Simulation summary

amorphous indium gallium zinc oxide with an atomic ratio of In:Ga:Zn = 5:1:3, O atom (bonded to 2 In and 1 Zn; 2.67 Å from the defect) at an O vacancy holding two H (charge +2; as one H on metal and a hydroxyl; the missing O was bonded to 3 In and 1 Ga; nearest metals Ga at 1.8 Å, In at 2.3 Å, In at 2.3 Å, In at 2.3 Å and In at 3.5 Å) by DFT (r2SCAN) (remark: such values missed their lab check; a learned potential made the glass) => nuclear quadrupole coupling constant C_Q of ¹⁷O 3.60 MHz, electric-field-gradient (EFG) asymmetry η 0.74
gas-phase reaction SiMe2(NMe2)2 + NH3 → SiMe2(NH2)(NMe2) + HNMe2 by ωB97M(2)//PBE0-D3(BJ) (remark: not checked against measurements; the barrier from the reactants' complex may be much higher) => H_TS − ΣH(separated reactants) at 298 K, one step 137.2 kJ mol⁻¹
wurtzite AlN with Be on 6.25% of the cation sites and compensating vacancies on 2.08% of the N sites, stress-free, one quasi-random Al45Be3N47 cell by r2SCAN+rVV10 => average QTAIM atomic charge of Al 2.50 e, average QTAIM atomic charge of Be 1.73 e, average QTAIM atomic charge of N -2.50 e
H₂O adsorption on clean Ia-3 In₂O₃(111), non-dissociative adsorption, θ = 0.56 nm⁻² by r2SCAN+rVV10 => Bader net charge on the adsorbed molecule or its fragments 0.01 e, vacuum-level change caused by the adsorbate -0.23 eV
Ru in place of one Rh atom 0.7 Å below the stepped Rh(211) surface by r2SCAN+rVV10 on rescaled rev-vdW-DF2 geometries (remark: the same calculation in rev-vdW-DF2 missed its lab check on pure metals; the slab may have a lower magnetic state) => formation energy of substitutional Ru on the Rh site (referenced to the elemental solids) 0.24 eV, energy of segregation from the corresponding site 4.5 Å deep to this site (negative if favorable) 0.18 eV
the reaction SiHOC(CH3)(CHC(CH3)(O))* → SiOC(CH3)(CHC(CH3)(O))* + H* on Si-terminated NiSi2(111) by optB88-vdW//rev-vdW-DF2 (remark: not checked against measurements) => ΔE_rxn (species adsorbed separately) 0.13 eV
fifth intermediate in the aqueous cleavage of the Si-N bond of Si(NH2)3-NHSi(NH2)3 (a cluster model of silicon nitride) by acid hydrolysis with H3O⁺, 3 further explicit waters, etchant at 1 mol/L, associative path; at this point: adduct by ωB97M-V/SMD//B3LYP-D4 => Wiberg bond index of the Si–N bond to the leaving group 0.43, IAO partial charge of the central Si 1.73 e, IAO atomic charge on the departing N atom -0.94 e, Wiberg bond order (WBO) of the new silicon–oxygen bond 0.73
wurtzite GaN, Re substitutional on Ga, spin magnetic moments of 1 and 0 μB in charge states +1 and 0, respectively by DFT (r2SCAN) (remark: one charge would lose its carrier to a band; such barriers missed their lab check, and real ones can be far lower) => classical electron-capture energy barrier from the crossing of the configuration-coordinate curves, initial charge +1 0.12 eV, E_b (Marcus), electron capture, q = +1 0.12 eV, Marcus hole-capture barrier, q = 0 2.09 eV
hexagonal La₂O₃ in P-3m1, Sn substitutional on La, charge +1, on the O site with 4 La at 2.37 to 2.45 Å, atom: O with 1 Sn at 2.19 Å and 4 La at 2.61 to 2.86 Å, 2.2 Å from the defect by PBEsol ΔSCF on r2SCAN geometries (remark: such values missed their lab check) => oxygen 1s core-electron binding energy minus its value at the same site in the defect-free lattice 0.48 eV, O 1s core-level binding energy shift relative to the average over O sites in the perfect crystal 0.22 eV
gas-phase reaction InMe2(OiPr) + HF → InMeF(OiPr) + CH4 by CCSD(T)//PBE0-D3(BJ) (remark: not checked against measurements; the barrier from the reactants' complex may be much higher) => H_TS − ΣH(separated reactants) at 298 K, one step 31.1 kJ mol⁻¹
low-density amorphous InGaZnO₄ (5.24 g/cm³), O atom (bonded to 3 In; to 4 In without the defect; 2.33 Å from the defect) at an O vacancy (charge 0; the missing O was bonded to 2 In and 1 Zn; nearest metals In at 1.8 Å, Zn at 2.1 Å, In at 2.5 Å, Ga at 3.1 Å and Ga at 3.6 Å) by HSE06 on r2SCAN geometries (remark: such values missed their lab check; a learned potential made the glass) => nuclear quadrupole coupling constant C_Q of ¹⁷O 4.99 MHz
gas-phase protolysis MoCp(CO)2(NO) + HCOOH → Mo(HCOO)(CO)2(NO) + CpH by r2SCAN-D4//ωB97X-D3(BJ) (remark: the same calculation in ωB97M-V missed its lab check on activation energies) => enthalpic barrier at 298 K from infinitely separated reactants along the singlet reaction path 101.6 kJ mol⁻¹
amorphous HfO2 on amorphous In3GaZn2O8, Hf atom (bonded to 6 O at 1.98 to 2.51 Å; 2.5 Å from the defect's centre; 2.5 Å into the amorphous HfO2 from the interface) at interstitial H (charge +1; 0.2 Å into the amorphous HfO2 from the interface) in a stack by r2SCAN ΔSCF on HSE06 geometries (remark: atoms' shifts narrowly missed their lab check; one small model of the interface; the frozen core made Hf's shifts 21% too large in test molecules) => Hf 4f binding energy shift relative to the average inside the defect-free amorphous HfO₂ 0.62 eV
gas-phase ion-pair formation e⁻ + Rh(NMe2)3 → Rh(NMe2)2⁺ + NMe2⁻ + e⁻ by r2SCAN-D4//ωB97X-D3(BJ) (remark: not checked against measurements; the double hybrid and the other functionals disagree; a ground state's spin is unsure) => thermochemical threshold at 0 K 8.63 eV
OH-terminated α-cristobalite SiO₂(101) bearing 4.9 single Si–OH groups per square nanometer, O atom (in C4H13HfN2O; bonded to H and Hf; accepting an H bond from O) of the adsorbed product of the step O-Hf(C5H5)(NMe2)2* + H2O → O-Hf(NMe2)2(OH)* + CpH (earlier: HfCp(NMe2)3 binds at O-H and loses NMe2 as HNMe2), adsorbed at an areal density of 0.61/nm² by r2SCAN ΔSCF on r2SCAN+rVV10 geometries (remark: not checked against measurements; the product may have lower forms) => O 1s BE shift from O with 2 bonded H neighbors in H₂O vapor -2.41 eV, O 1s XPS shift due to initial-state effects, relative to O with 2 bonded H neighbors in H₂O vapor 0.23 eV, final-state effect on the O 1s core-electron binding energy shift from O bonded to 2 H in gaseous H₂O -2.64 eV
aqueous cleavage of the Si-O bond of Si(OH)2(O⁻)-OSiH3 (a cluster model of SiO2 in an alkali) by water, microsolvated by 3 additional waters, in pure water, associative channel by ωB97M-V/SMD//B3LYP-D4 (remark: this method missed its lab check; the change with temperature is unreliable) => activation free energy at 80 °C (largest rise from the reactants or any earlier minimum) 53.4 kJ mol⁻¹, lg(k/s⁻¹) per bond from Eyring theory in pure H2O at 80 °C 5.0, activation free energy at 160 °C (largest rise from the reactants or any earlier minimum) 59.4 kJ mol⁻¹, lg(k/s⁻¹) per bond from Eyring theory in pure H2O at 160 °C 5.8